compound; space group; functional; remark; formation energy per atom [eV atom⁻¹]; observed
NaLa₂TaS₄O₂; P1; DFT-HSE06; doubtful: it includes the strain energy of another functional's geometry; -2.28; -
NbNiCuAl; P63mc; DFT-r2SCAN; -; -0.30; -
Hf₃NbN₃; R3m; DFT-r2SCAN; -; -1.42; -
CaZn₂Ga₃; P6/mmm; TM; -; -0.23; -
rock salt-derived Mg₂NbN₃; C2/m; DFT-PBEsol; -; -1.12; -
Ca3ZnN2O; P4/mmm; revTPSS; -; -1.36; -
BaYIn2; P4/mmm; AM05; doubtful: it includes the strain energy of another functional's geometry; -0.47; -
Al4P3As; R-3m; DFT-PBEsol; -; -0.34; -
Hf₃ScTi₄Sb₄; I4mm; DFT (LDA); doubtful: it includes the strain energy of another functional's geometry; -0.60; -
Na₂Li₄AcScP₄; C2/m; vdW-DF-cx; doubtful: it includes the strain energy of another functional's geometry; -0.84; -
Ta3NbV6Al2; R3m; PET-OMat-S (machine-learned potential); -; -0.15; -
CuAlO₂ (copper aluminum oxide); I-42d; DFT-PBEsol; -; -1.89; -
Sr4SnTe5; I4/mmm; SCAN+rVV10; doubtful: it includes the strain energy of another functional's geometry; -1.59; -
Ca₃Sn₂PbSe₆; C2/m; rev-vdW-DF2; -; -1.29; -
SrPbS₂; R-3m; DFT (LDA); doubtful: it includes the strain energy of another functional's geometry; -1.43; -
TiN (titanium nitride); P-62m; DFT-PBEsol; -; -1.50; TiN (osbornite, Fm-3m): formation enthalpy = -337.6 kJ/mol (298 K)
NbRh₂Zn; P4/mmm; r²SCAN+SOC; -; -0.49; -
MoSiC₂; R3m; DFT-HSE06; doubtful: it includes the strain energy of another functional's geometry; 0.34; -
Li₂MgH₄; I4/mmm; DFT-PBEsol; -; -0.21; -
HgTa2O6; Imm2; DFT-r2SCAN; -; -2.46; -
IrGa₂; Immm; r²SCAN+SOC; -; -0.36; -
ZnSc₂GeO₆; P-3m1; HSE06+D3(BJ); doubtful: it includes the strain energy of another functional's geometry; -2.34; -
Cs2CaCdBr6; Fm-3m; DFT-PBEsol; -; -1.74; -
TiReSn2S8; C2/m; DFT-r2SCAN; -; -0.67; -